First-principles data

compound & space group & case & theory & remark & calculated E$_{gap}$ [eV] \\
\hline
TiRhPtCu & Pmmm, No. 47 & P = 6 GPa & HSE12s & - & 0.00 \\
InFeTa$_2$O$_8$ & Cm, No. 8 & - & HSE06 & doubtful: two programs disagree under PBEsol & 3.40 \\
Hf$_3$NbC$_2$Si$_2$ & P3m1, No. 156 & - & HSE06 & - & 0.00 \\
CrRh$_2$Pb & I4/mmm, No. 139 & +2% biaxial strain parallel to (001) & PBEsol+DMFT & - & 0.00 \\